Computed values

r2SCAN+rVV10 run on orthorhombic RbO(011)/cubic SiC2N4(100), fit 2 finished: separation work = 0.502 J m⁻², shortest interatomic distance across the interface = 2.94 Å
r2SCAN+rVV10 run on hexagonal MoS2(0001)/tetragonal SrMoO4(101) finished: separation work = 0.327 J m⁻², shortest interatomic distance across the interface = 2.85 Å, interface dipole barrier = 0.162 eV